Simulation summary

Q: What does r²SCAN+D3(BJ) give for an atomically thin sheet of GeSeTe (space group #25) (2 ML) (remark: doubtful)?
A: The work function is 4.7 eV.

Q: What does HISS give for SrNi2Ge2(101) (space group #139) (3.8 Å thick) (remark: doubtful: it includes the strain energy of another functional's geometry)?
A: The surface energy is 1.0 J/m2.

Q: What does SG4 give for an iodine dopant on a tellurium site (ITe) in Sc7Te (space group #63) (1 of 4 replaced) (remark: doubtful: it includes the strain energy of another functional's geometry)?
A: The substitution energy is 0.9 eV.

Q: What does optPBE-vdW give for PdNi4Cu4 (space group #139) (remark: doubtful: it includes the strain energy of another functional's geometry)?
A: The energy of formation is 0.0 eV/atom.

Task: estimate the DFT-r2SCAN result for LuFe2Si2(100) (space group #139) (5.8 Å thick).
Answer: density of states within about 0.2 eV of the Fermi level 0.592 states/eV per atom, spin polarisation near the Fermi level -7.00 % and largest spin moment on one atom 2.248 μB

Task: estimate the r²SCAN+rVV10 result for a neutral scandium vacancy defect (VSc) in Sc2NiIn8 (space group #123) (supercell size: 33 atoms).
Answer: density of states within about 0.4 eV of the Fermi level 0.377 states/eV per atom

Task: estimate the r²SCAN+rVV10 result for indium monoantimonide-IV(110) (space group #63) (8.7 Å thick) (remark: doubtful: the cells may differ in a second way, such as a distortion that only some of them made, so their differences needn't come from the stated change).
Answer: density of states within about 0.2 eV of the Fermi level 0.300 states/eV per atom

Task: estimate the DFT-PBEsol result for Sr2Cu2SiGe3 (space group #6).
Answer: density of states within about 0.4 eV of the Fermi level 0.340 states/eV per atom and energy of mixing from SrCuSi2 and SrCuGe2 in the Cmcm structure 4.787 meV/atom